Simulation summary

| Formula | Space group | Functional | ρλ product along the least favorable axis [×10⁻¹⁶ Ω m²] |
|---|---|---|---|
| Y4Ga2Sn5 | P2/m | DFT (r2SCAN) | 44.2 |